{"compound": "N2NbZr", "space_group": "No. 187", "method": "MS-PBEl", "mean atomic volume [Å3/atom]": 11}
{"compound": "Ir3Sc2Ti2", "space_group": "No. 166", "system": "-1.5% uniaxial strain parallel to [1-100]", "method": "PBEsol", "mean atomic volume [Å3/atom]": 17}
{"compound": "AlMoN2", "space_group": "No. 164", "method": "PBEsol", "mean atomic volume [Å3/atom]": 9}
{"compound": "Ag2Cd3P4Zn2", "space_group": "No. 164", "method": "r²SCAN", "mean atomic volume [Å3/atom]": 19}